First-principles data

Within PBE, monoclinic Re₂La₃O₁₀ (C2/m) (-2.25% biaxial strain parallel to (001), zero out-of-plane strain) (remark: doubtful: the average over energy may be far from the value at the Fermi level itself, and can even change the other way) is found to have a density of states within about 0.4 eV of the Fermi energy of 0.190 states/eV per atom. Within PBE+D3(BJ), trigonal AlP₂N₃ (P3m1) is found to have a density of states within about 0.4 eV of the Fermi energy of 0.132 states/eV per atom. orthorhombic ordered Hf₀.₅Ti₀.₅WO₄ (Cmmm) (uniaxial [001] strain of +1%, laterally clamped) was studied in PBEsol, where its density of states within about 0.4 eV of the Fermi energy equals 0.414 states/eV per atom, its energy difference ΔE with respect to the unstrained lattice equals 1.409 meV atom⁻¹ and its stress along the uniaxial loading direction (positive for tension) equals 4.470 GPa. tetragonal BiNi₂Y₅ (I4/mcm) (+2.4% biaxial strain parallel to (001), zero out-of-plane strain) was studied in PBEsol (remark: doubtful: the average over energy may be far from the value at the Fermi level itself, and can even change the other way), where its density of states within about 0.4 eV of the Fermi energy equals 1.073 states/eV per atom. Within rev-vdW-DF2, TaW3S8 (Imm2) (on the lattice of TaW3Se8) (remark: doubtful) is found to have a density of states within about 0.4 eV of the Fermi energy of 0.214 states/eV per atom. SnSi7C4Ge4 (P3m1) was studied in GFN1-xTB (tight binding), where its density of states within about 0.4 eV of the Fermi energy equals 0.084 states/eV per atom. NbMnFe4 (P-6m2) was studied in PBE, where its density of states within about 0.4 eV of the Fermi energy equals 1.054 states/eV per atom, its spin polarization near EF equals 2.30 % and its maximum local spin moment equals 3.297 μB. Within r2SCAN, monoclinic SnTi₂TaSe₈ (P2/m) (external pressure of 2 GPa) (remark: doubtful) is found to have a density of states within about 0.4 eV of the Fermi energy of 0.298 states/eV per atom. Within optB86b-vdW, trigonal Co₆MgSi₄Ge₂ (P3m1) (-1% isotropic strain within the (0001) plane) is found to have a density of states within about 0.4 eV of the Fermi energy of 0.502 states/eV per atom. Within WC, rhombohedral Co₃Fe₃S₈ (R3̄m) (+3% isotropic strain within the (0001) plane) is found to have a density of states within about 0.4 eV of the Fermi energy of 0.934 states/eV per atom, a spin polarization near EF of -29.46 % and a maximum local spin moment of 1.442 μB. cubic MoSTe (F4̄3m) was studied in PBE, where its density of states within about 0.4 eV of the Fermi energy equals 0.695 states/eV per atom. hexagonal Nb₅N₆ (P6₃/mcm) (-2% isotropic strain within the (112̄0) plane) was studied in PBEsol (remark: doubtful), where its density of states within about 0.4 eV of the Fermi energy equals 0.277 states/eV per atom. Within r2SCAN, monoclinic Ti₅ZrN₆ (C2/m) (uniaxially strained by +1.2% along [010]) is found to have a density of states within about 0.4 eV of the Fermi energy of 0.392 states/eV per atom. monoclinic ordered NiPtGe₀.₅Si₁.₅ (Pm) (external pressure of 10 GPa) was studied in PBEsol, where its density of states within about 0.4 eV of the Fermi energy equals 0.265 states/eV per atom. Within LDA, cubic Co₇V₄Ge₆ (Im3̄m) is found to have a density of states within about 0.4 eV of the Fermi energy of 1.074 states/eV per atom, a spin polarization near EF of 34.45 % and a maximum local spin moment of 0.732 μB. Within SCAN, tetragonal Re₂CrO₉ (P4/mmm) (lattice parameters set to WRe₂O₉ values) (remark: doubtful) is found to have a density of states within about 0.4 eV of the Fermi energy of 0.249 states/eV per atom.